First-principles data

| Crystal | Space group | Method | Result |
|---|---|---|---|
| Pt₉Si₂Sb | P4/mmm | r²SCAN | electron occupation of the 5p subshell per antimony atom 3.0; occupied Sb 5p band center relative to the Fermi level -6.30 eV |
| Ti2Nb4C3P3 | C2/c | r²SCAN | electron occupation of the 3d subshell per titanium atom 2.9; occupied Ti 3d band center relative to the Fermi level -3.09 eV; electron occupation of the 4d subshell per niobium atom 4.1; electron occupation of the 2p subshell per carbon atom 3.3; occupied C 2p band center relative to the Fermi level -4.29 eV; electron occupation of the 3p subshell per phosphorus atom 3.7 |
| ZnCdBa₂As₂F₂ | P4̄m2 | r²SCAN | electron occupation of the 4s subshell per arsenic atom 1.8; arsenic 4s band centre (filled states only, valence band top at zero) -10.33 eV; electron occupation of the 4p subshell per arsenic atom 4.7; arsenic 4p band centre (filled states only, valence band top at zero) -2.05 eV; electron occupation of the 2p subshell per fluorine atom 5.7; fluorine 2p band centre (filled states only, valence band top at zero) -5.60 eV |
| FeNi₃La₄O₁₂ | P1̄ | r2SCAN+U | electron occupation of the 5d subshell per lanthanum atom 1.1; occupied La 5d band center relative to the Fermi level -3.44 eV; electron occupation of the 4f subshell per lanthanum atom 0.2; occupied La 4f band center relative to the Fermi level -2.56 eV; electron occupation of the 3d subshell per nickel atom 8.1; occupied Ni 3d band center relative to the Fermi level -3.80 eV |
| ZnK₂Te₂ | Ibam | r2SCAN+rVV10 | electron occupation of the 5p subshell per tellurium atom 5.2; tellurium 5p band centre (filled states only, valence band top at zero) -1.23 eV |
| Zr₃Se | P4₂/n | r²SCAN | electron occupation of the 4d subshell per zirconium atom 3.2; occupied Zr 4d band center relative to the Fermi level -1.72 eV; electron occupation of the 4p subshell per selenium atom 4.3; occupied Se 4p band center relative to the Fermi level -5.84 eV |
| orthoferrite FeSmO₃ | Pnma | r2SCAN+U | electron occupation of the 5d subshell per samarium atom 1.2; samarium 5d band centre (filled states only, valence band top at zero) -3.05 eV; electron occupation of the 3d subshell per iron atom 5.7; iron 3d band centre (filled states only, valence band top at zero) -5.46 eV; electron occupation of the 2p subshell per oxygen atom 5.0; oxygen 2p band centre (filled states only, valence band top at zero) -2.47 eV |
| C₁₂H₁₀MgO₅S | C2/c | r2SCAN+rVV10 | electron occupation of the 1s subshell per hydrogen atom 0.6; hydrogen 1s band centre (filled states only, valence band top at zero) -6.33 eV; electron occupation of the 2p subshell per carbon atom 2.8; carbon 2p band centre (filled states only, valence band top at zero) -4.91 eV; electron occupation of the 2p subshell per oxygen atom 5.0; oxygen 2p band centre (filled states only, valence band top at zero) -4.23 eV |
| InPtS | Pmn2₁ | r²SCAN | electron occupation of the 5d subshell per platinum atom 8.8; occupied Pt 5d band center relative to the Fermi level -3.76 eV; electron occupation of the 5s subshell per indium atom 1.2; occupied In 5s band center relative to the Fermi level -5.76 eV; electron occupation of the 5p subshell per indium atom 1.7; electron occupation of the 3p subshell per sulfur atom 4.5 |
| RbAc2I7 | Cmmm | r2SCAN+rVV10 | electron occupation of the 4p subshell per rubidium atom 6.0; rubidium 4p band centre (filled states only, valence band top at zero) -11.14 eV; electron occupation of the 6d subshell per actinium atom 1.8; electron occupation of the 5f subshell per actinium atom 0.5; actinium 5f band centre (filled states only, valence band top at zero) -2.31 eV; electron occupation of the 5p subshell per iodine atom 5.3 |
| Ag₂ZrP₂O₈ | P3̄ | r²SCAN | electron occupation of the 4d subshell per silver atom 9.9; silver 4d band centre (filled states only, valence band top at zero) -0.88 eV; electron occupation of the 4d subshell per zirconium atom 1.7; zirconium 4d band centre (filled states only, valence band top at zero) -4.74 eV; electron occupation of the 3p subshell per phosphorus atom 1.1; phosphorus 3p band centre (filled states only, valence band top at zero) -5.75 eV |
| GaSF | Pnnm | r2SCAN+rVV10 | electron occupation of the 4s subshell per gallium atom 0.8; gallium 4s band centre (filled states only, valence band top at zero) -6.32 eV; electron occupation of the 4p subshell per gallium atom 1.2; gallium 4p band centre (filled states only, valence band top at zero) -4.14 eV; electron occupation of the 3p subshell per sulfur atom 4.4; sulfur 3p band centre (filled states only, valence band top at zero) -1.96 eV |